gaseous Ni3(hfac)6, of the crystal in space group P21/c, Z = 4 (primitive cell), ordered model of a disordered structure
functional: r2SCAN on an unrelaxed geometry taken from a crystal
E(S = 2) − E(S = 3): 73 kJ/mol
E(S = 1) − E(S = 3): 153 kJ/mol
E(S = 4) − E(S = 3): 240 kJ/mol
E(S = 0) − E(S = 3): 455 kJ/mol